Ge (Fd-3m) with Se on 1.56% of the Ge sites (6.8×10²⁰ cm⁻³), periodic array of neutral dopants, at the undoped r2SCAN lattice, no spin-orbit coupling, conduction band edge taken at L | HSE06 on r2SCAN geometries (remark: not checked against measurements; the band edge that is followed isn't the host's outermost in this method) | theoretical undoped host band gap 0.734 eV
c-BN:Sn (F-43m) with Sn_B on 6.25% of B sites, 5.3×10²¹ cm⁻³, periodic dopants in charge state q = 0, undoped lattice parameters from r2SCAN, w/o SOC | r²SCAN (remark: not checked against measurements) | theoretical undoped host band gap 4.990 eV
germanium (space group Fd-3m) with a substitutional titanium concentration of 1.4×10²¹ atoms/cm³ (3.12 at.%), periodically repeated neutral dopants, lattice constants fixed at the undoped r2SCAN values, no SOC, L-point conduction band edge | HSE06 on r2SCAN geometries (remark: not checked against measurements; the band edge that is followed isn't the host's outermost in this method) | theoretical undoped host band gap 0.733 eV